Calculated properties

According to r2SCAN ΔSCF on r2SCAN+rVV10 geometries, an N atom (in a molecule with no bond to the surface; bonded to 2 C and Si; accepting an H bond from O) of intact adsorbed SiMe3(NEt2) on amorphous SiO2 with 4.1 OH groups/nm² (θ = 0.69 nm⁻²) (remark: not checked against measurements; one small patch, and a learned potential made the glass; the surface is metastable, as it has a lower form; at best metastable, as a reacted form is lower) has a core-level N 1s binding-energy shift (relative to N bonded to 2 C and Si in gaseous SiMe3(NEt2)) of 0.93 eV, an initial-state part of the N 1s shift (relative to N bonded to 2 C and Si in gaseous SiMe3(NEt2)) of 1.66 eV and a final-state (screening) part of the N 1s shift (relative to N bonded to 2 C and Si in gaseous SiMe3(NEt2)) of -0.73 eV.